First-principles data

Task: estimate the HSE06@PBE result for the (11-20) surface plane of trigonal CdHgZnS3 in P3m1 (film 4.1 angstroms in thickness).
Answer: electron affinity 3.77 eV

Task: estimate the DFT (LDA) result for an As dopant on a Ge site (next to 1 Ge and 3 Sn) in trigonal ordered Sn0.25Si0.25Ge0.5 in P3m1 (25% As-doped, under +2% (0001) epitaxial strain).
Answer: lattice constant a 4.146 Å, lattice constant c 6.665 Å, mean distance from the doped site to its 4 nearest neighbours 2.592 Å and change in volume per atom -0.566 %

Experiment gives ReB2 (P63/mmc) a = 2.9, c = 7.478 Å (hexagonal, powder).
Task: estimate the DFT-r2SCAN result for hexagonal ReB2.
Answer: lattice constant a 2.904 Å and lattice constant c 7.458 Å

Q: What does DFT-PBE give for an As dopant on a P site in cubic ordered InSb0.25P0.75 in P-43m (1-in-12 replacement)?
A: The computed gap between filled and empty levels is 0.000 eV.

Q: What does RPBE give for neutral antisite Al on the In sublattice in trigonal InGaAlAs3 in P3m1 (24-site supercell, all Δμ = 0 relative to the elemental phases) (remark: doubtful: it includes the strain energy of another functional's geometry)?
A: The formation energy is -0.69 eV.

Q: What does DFT-HSE06 give for the (11-20) surface plane of CuPt-type In0.5Al0.5P (film 8.1 angstroms in thickness)?
A: The ionization potential is 5.96 eV.

Task: estimate the rev-vdW-DF2 result for the (110) surface plane of tetragonal TaMo4 in I4/m (film 5.0 angstroms in thickness).
Answer: work function 4.08 eV

Task: estimate the PBE+D3(BJ) result for Bi2Sb2SeTe5 in Pm.
Answer: formation energy -0.20 eV/atom

Q: What does AM05 give for orthorhombic CoPtRhCuAl8 in Cmmm (remark: doubtful: it includes the strain energy of another functional's geometry)?
A: The formation energy is -0.38 eV/atom.

Q: What does DFT (LDA) give for the (110) surface plane of chalcopyrite ZnGeP2 in I-42d (film 7.8 angstroms in thickness)?
A: The ionization potential is 5.52 eV.

Q: What does DFT-PBE give for trigonal LiGaSSe in P3m1?
A: The elastic constant C44 is 14.47 GPa, the Poisson's ratio (Hill average) is 0.305, the longitudinal speed of sound in a polycrystal is 4.427 km/s, the transverse speed of sound in a polycrystal is 2.345 km/s and the elastic Debye temperature is 296.2 K.

In experiments on SrI2 (Pbca), the formation enthalpy is -567 kJ/mol (298 K).
Task: estimate the PET-OMAD-S (machine-learned potential) result for orthorhombic SrI2 in Pnma.
Answer: formation energy -1.87 eV/atom

Task: estimate the vdW-DF2 result for the (11-20) surface of TiCoNi2Al2 in P3m1 (8.2 Å film).
Answer: density of states within about 0.2 eV of the Fermi level 0.753 states/eV per atom

Task: estimate the PET-OMAD-S (machine-learned potential) result for B2 LiMg in Pm-3m (remark: doubtful: the cell and its end members may not have kept one structure).
Answer: energy of mixing from Li and Mg in the Im-3m structure -69.73 meV/atom

Task: estimate the PET-MAD-S 1.6 (machine-learned potential) result for monoclinic ordered Mg0.5Cd0.125Hg0.125Zn0.25S in Cm.
Answer: bulk modulus 62 GPa

Task: estimate the DFT-r2SCAN result for the (100) surface plane of orthorhombic ordered AlSe0.5S0.5 in Pmn2_1 (film 3.7 angstroms in thickness).
Answer: ionization potential 5.84 eV

Task: estimate the MACE-MPA-0 (machine-learned potential) result for the (0001) surface plane of ilmenite-type LiTaO3 (film 9.7 angstroms in thickness).
Answer: surface energy 0.30 J/m2

Task: estimate the PET-MAD-S 1.6 (machine-learned potential) result for the (11-20) surface plane of trigonal ordered Ge0.5SiSn0.5C in P3m1 (film 5.2 angstroms in thickness).
Answer: surface energy 1.12 J/m2

Task: estimate the DFT-PBEsol result for the (010) surface plane of orthorhombic ordered W0.5Mo0.5 in Imma (film 8.9 angstroms in thickness).
Answer: mean distance to the nearest neighbour 2.658 Å, distance between the film's outermost nuclei 6.531 Å and shortest distance between two atoms 2.651 Å

Q: What does PET-OMat-S (machine-learned potential) give for a neutral vacancy on the Se sublattice in cubic ordered ZnTe0.25Se0.75 in P-43m (32-site supercell, all Δμ = 0 relative to the elemental phases)?
A: The formation energy is 3.10 eV.

Task: estimate the DFT-PBE result for the (110) surface plane of tetragonal VTaC2 in P4/mmm (film 4.4 angstroms in thickness).
Answer: mean distance to the nearest neighbour 2.077 Å, distance between the film's outermost nuclei 2.217 Å and shortest distance between two atoms 2.041 Å

Q: What does DFT-PBEsol give for cubic ordered Mn2RuSi0.25Ge0.75 in P-43m (remark: doubtful: the average over energy may be far from the value at the Fermi level itself, and can even change the other way)?
A: The spin polarisation near the Fermi level is 74.13 %.

Q: What does r2SCAN+rVV10 give for a neutral vacancy on the N sublattice (site 2 of 3) in rhombohedral ordered Sc0.8In0.2N in R-3m (30-site supercell, all Δμ = 0 relative to the elemental phases) (remark: doubtful: it includes the strain energy of another functional's geometry)?
A: The formation energy is 2.71 eV.

Q: What does DFT-PBEsol give for the (11-20) surface of KNaF2 in R-3m (5.2 Å film)?
A: The ionization potential is 5.68 eV.